Calculated properties

PbMg2GeP2As2 in C2 was studied in DFT (PBEsol), where its volume equals 25.3 Å³/atom.

wurtzite BP (uniaxial [11-20] strain of +2%) was studied in PET-OMat-S+D3(BJ) (machine-learned potential), where its mean lattice thermal conductivity at 300 K equals 379.9 W/(m K), its lattice thermal conductivity across the c axis at 300 K equals 396.8 W/(m K), its lattice thermal conductivity along the c axis at 300 K equals 346.0 W/(m K) and its mean lattice thermal conductivity at 300 K with a single isotope of each element equals 414.0 W/(m K). Experiment gives unstrained BP (F-43m) a thermal conductivity of 540 W/(m K). Experiment gives unstrained BP (zincblende, F-43m) a thermal conductivity of 4.6 W/(cm K).

Within PET-MAD-S 1.6 (machine-learned potential), In2SrBa2As2P2 in Cm is found to have a bulk modulus of 40 GPa.

InMn2AgTe4 in I-42m was studied in DFT (r2SCAN), where its largest spin moment on one atom equals 4.454 μB.

GaAlFe6Si4 in I4/mmm (uniaxial [001] strain of +3%) was studied in DFT (r2SCAN), where its density of states within about 0.4 eV of the Fermi level equals 0.566 states/eV per atom, its energy relative to the unstrained cell equals 9.320 meV/atom and its uniaxial stress, positive in tension equals 9.209 GPa.

Hf2C in R-3m was studied in DFT (LDA), where its volume equals 15.6 Å³/atom.

GaNiHf2 in P4/mmm was studied in MACE-MPA-0 (machine-learned potential), where its lowest optical phonon at the zone centre (negative if imaginary) equals 71.63 cm⁻¹.

Within hybrid DFT (HSE06), BiAlCdSe in R3m is found to have a theoretical smallest direct gap of 0.356 eV.

In8AuCu3 in Pm-3m was studied in PET-OMAD-S (machine-learned potential), where its shear modulus (Hill average) equals 23.81 GPa, its Young's modulus (Hill average) equals 63.77 GPa, its highest zone-centre vibration of the computed cell equals 170.8 cm⁻¹, its energy of mixing from AuIn2 and CuIn2 in the Fm-3m structure equals 4.788 meV/atom, its Poisson's ratio (Hill average) equals 0.339 and its longitudinal speed of sound in a polycrystal equals 3.379 km/s.

Within HSE06+D3(BJ), Zr2TiS3Se3 in P3m1 is found to have a bulk modulus of 46 GPa.

TiCo2Al3 in P4/mmm was studied in DFT (r2SCAN), where its density of states within about 0.2 eV of the Fermi level equals 0.479 states/eV per atom, its Drude plasma energy (mean over directions) equals 3.690 eV, its Drude plasma energy (in the basal plane) equals 3.694 eV, its Drude plasma energy (along c) equals 3.683 eV, its resistivity times mean free path, ρλ (mean over directions) equals 15.09 10⁻¹⁶ Ω m² and its resistivity times mean free path, ρλ (in the basal plane) equals 14.63 10⁻¹⁶ Ω m².

Within MACE-MPA-0+D3(BJ) (machine-learned potential), Al4SiGe3P4 in Cm (+1% biaxial strain parallel to (001)) is found to have a volume of 21.2 Å³/atom.